Computed values

| compound | space group | theory | reflectivity (450 nm) [%] | reflectivity (550 nm) [%] | reflectivity (633 nm) [%] | reflectivity (650 nm) [%] |
|---|---|---|---|---|---|---|
| LuRa<sub>2</sub>PoO<sub>6</sub> | Fm-3m, No. 225 | DFT-r2SCAN | 9 | 14 | 17 | 17 |